Task: estimate the r2SCAN+rVV10 result for a free-standing (011) film of 8 cation layers cut from polar orthorhombic (Pca21) HfO2 (polar axis c, with 3 × (O replaced by 2 F) on each face per 37 Å² cell) (remark: not checked against measurements).
Answer: mean bond length of F bound to 1 cation (at the polarization's negative face) 1.89 Å, mean Bader charge of F bound to 1 cation (at the polarization's negative face) -0.66 e, ⟨M–F⟩ bond length of 2-coordinated F at the negative polar (P⁻) termination 2.16 Å, mean Bader charge on F atoms coordinated to 2 cations on the negatively poled surface -0.76 e, ⟨M–F⟩ bond length of 3-coordinated F at the negative polar (P⁻) termination 2.20 Å and mean Bader charge on F atoms coordinated to 3 cations on the negatively poled surface -0.76 e